First-principles data

ordered Hf0.5Zr0.5O2 (Cmmm), external pressure of 8 GPa
functional: PBEsol
lowest optical phonon at the zone centre (negative if imaginary): 65.80 cm⁻¹
mean electronic relative permittivity: 4.936
long-wavelength refractive index (mean over directions): 2.222

As2Te3 (C2/m)
functional: PBE+D3(BJ)
lowest optical phonon at the zone centre (negative if imaginary): 47.37 cm⁻¹

high quartz (silicon dioxide), (10-10) biaxial strain, ε∥ = +3%, ε⊥ = 0
functional: non-SCC DFTB (tight binding)
lowest optical phonon at the zone centre (negative if imaginary): 103.5 cm⁻¹

ordered Sn0.5Ge0.5O2 (I-4m2), ε_[001] = +2.4%, uniaxial
functional: r2SCAN
lowest optical phonon at the zone centre (negative if imaginary): 159.9 cm⁻¹

Al1 As1 In1 P1 (P3m1)
functional: SevenNet-0+D3(BJ) (machine-learned potential)
lowest optical phonon at the zone centre (negative if imaginary): 64.13 cm⁻¹

Cd2 Sn1 Te3 (I4/mmm)
functional: PET-MAD-S 1.6 (machine-learned potential)
lowest optical phonon at the zone centre (negative if imaginary): 24.51 cm⁻¹

ordered AlP0.5As0.5 (Cm)
functional: GFN1-xTB (tight binding)
lowest optical phonon at the zone centre (negative if imaginary): 56.78 cm⁻¹

Ta1 W1 (Cmmm), uniaxially strained by -4.5% along [010], zero transverse strain
functional: EAM (force field)
lowest optical phonon at the zone centre (negative if imaginary): 101.9 cm⁻¹

O6 Pb1 Sr1 Zr2 (P4mm)
functional: PBE
lowest optical phonon at the zone centre (negative if imaginary): -70.13 cm⁻¹
mean electronic relative permittivity: 5.279
long-wavelength refractive index (mean over directions): 2.298
birefringence (extraordinary less ordinary index): -0.079

Al2NP (Pmc21)
functional: PBE+D4
lowest optical phonon at the zone centre (negative if imaginary): 135.3 cm⁻¹

Al2YSc3O9 (P3m1)
functional: MACE-MPA-0 (machine-learned potential)
lowest optical phonon at the zone centre (negative if imaginary): -224.2 cm⁻¹

B4 Fe5 Mn2 Pt1 (Pm)
functional: PET-OMat-S (machine-learned potential)
lowest optical phonon at the zone centre (negative if imaginary): 115.1 cm⁻¹